Computed values

Q: What does DD-PBE0 on HSE06 geometries give for a defect pair of Y at the Zr position and an O monovacancy (Y_Zr–V_O) in ordered Hf₀.₅Zr₀.₅O₂ [Pc, monoclinic] (polar orthorhombic phase, Hf and Zr in alternate (001) planes, charge 0, spin 1/2, on the O site with 1 Hf and 2 Zr at a mean 2.11 Å, about C1 symmetry, nucleus: O with 2 Zr at 2.10 to 2.36 Å and 2 Hf at 2.17 to 2.20 Å, 2.2 Å from the atom with the most spin)?
A: The ¹⁷O Fermi contact term is -12.7 MHz, the electron–nuclear dipolar coupling constant T for ¹⁷O (A∥ = A_iso + 2T) is -4.72 MHz and the ∫(ρ↑ − ρ↓) dV over the atom's Voronoi cell is 0.073 electrons.

Q: What does PBEsol on HSE06 geometries give for a defect pair of Ge at the Zr position and La at the Zr position (Ge_Zr–La_Zr) in monoclinic zirconium(IV) oxide (charge 0, spin 1/2, about C1 symmetry, nucleus: O with 3 Zr at 2.13 to 2.18 Å and 1 O at 2.15 Å, with the most spin) (remark: a lower, rearranged state exists)?
A: The ¹⁷O Fermi contact term is -43.4 MHz, the electron–nuclear dipolar coupling constant T for ¹⁷O (A∥ = A_iso + 2T) is -75.4 MHz, the CQ(¹⁷O) is -6.45 MHz and the ∫(ρ↑ − ρ↓) dV over the atom's Voronoi cell is 0.477 electrons.

Q: What does HSE06 give for a defect pair of Hf at the Si position and Mg at the Si position (Hf_Si–Mg_Si) in α-quartz silicon(IV) oxide [P3₂21, trigonal] (charge -1, spin 1/2, about C1 symmetry, nucleus: O with 1 Si at 1.58 Å and 1 Mg at 1.88 Å, 2.41 Å from the atom with the most spin) (remark: HSE06, which gave the structure, may spread the hole too far)?
A: The ¹⁷O Fermi contact term is -42.8 MHz, the electron–nuclear dipolar coupling constant T for ¹⁷O (A∥ = A_iso + 2T) is -30.3 MHz, the CQ(¹⁷O) is 2.46 MHz, the asymmetry parameter η is 0.65, the ∫(ρ↑ − ρ↓) dV over the atom's Voronoi cell is 0.178 electrons and the s-orbital spin population in the atom's PAW sphere is 0.006 electrons.

Task: estimate the DD-PBE0 on HSE06 geometries result for Si on Al's site next to Si on Al's site in alpha-Al2O3 [R-3c] (charge +1, spin 1/2, about C1 symmetry, nucleus: O with 1 Si at 1.73 Å and 3 Al at 1.89 to 2.10 Å, 1.73 Å from the atom with the most spin) (remark: this charge is never the stable one).
Answer: ¹⁷O Fermi contact term -112 MHz, electron–nuclear dipolar coupling constant T for ¹⁷O (A∥ = A_iso + 2T) -9.38 MHz and ∫(ρ↑ − ρ↓) dV over the atom's Voronoi cell 0.063 electrons

Task: estimate the r²SCAN on HSE06 geometries result for a defect pair of Mg at the Ti position and N at the O position (Mg_Ti–N_O) in anatase (titanium(IV) oxide) (charge 0, spin 1/2, about Cs symmetry, nucleus: O with 1 N at 1.36 Å and 3 Ti at 2.06 to 2.60 Å, 1.36 Å from the atom with the most spin) (remark: in a test radical the isotropic part was over 25% off the all-electron value).
Answer: ¹⁷O Fermi contact term -46.3 MHz and electron–nuclear dipolar coupling constant T for ¹⁷O (A∥ = A_iso + 2T) -51.8 MHz

Task: estimate the r²SCAN on HSE06 geometries result for Bi at the Y position (Bi_Y) in cubic yttrium sesquioxide (charge -1, spin 1/2, on the Y site with 6 O at a mean 2.28 Å, about C3 symmetry, nucleus: O with 4 Y at 2.25 to 2.33 Å, 4.44 Å from the atom with the most spin, mean of 3 alike) (remark: this charge is never the stable one; in a test radical the isotropic part was over 25% off the all-electron value).
Answer: ¹⁷O Fermi contact term -1.00 MHz and electron–nuclear dipolar coupling constant T for ¹⁷O (A∥ = A_iso + 2T) -0.28 MHz

Task: estimate the r²SCAN on HSE06 geometries result for a defect pair of Si at the Hf position and an O interstitial (Si_Hf–Oᵢ) in hafnium(IV) oxide [Pca2₁, orthorhombic] (charge +1, spin 1/2, about C1 symmetry, nucleus: O with 1 Si at 1.89 Å and 2 Hf at 2.09 to 2.17 Å, 2.39 Å from the atom with the most spin) (remark: the electron may be partly the host's own; in a test radical the isotropic part was over 25% off the all-electron value).
Answer: ¹⁷O Fermi contact term -7.92 MHz and electron–nuclear dipolar coupling constant T for ¹⁷O (A∥ = A_iso + 2T) -9.99 MHz

Task: estimate the HSE06 result for Ag on Mg's site in MgO [Fm-3m] (charge +2, spin 1/2, about D4h symmetry, nucleus: O with 5 Mg at 2.11 to 2.13 Å and 1 Ag at 2.17 Å, 2.17 Å from the atom with the most spin, mean of 2 alike).
Answer: ¹⁷O Fermi contact term -53.7 MHz, electron–nuclear dipolar coupling constant T for ¹⁷O (A∥ = A_iso + 2T) -41.1 MHz, CQ(¹⁷O) -5.37 MHz, asymmetry parameter η 0.00, ∫(ρ↑ − ρ↓) dV over the atom's Voronoi cell 0.245 electrons and s-orbital spin population in the atom's PAW sphere 0.008 electrons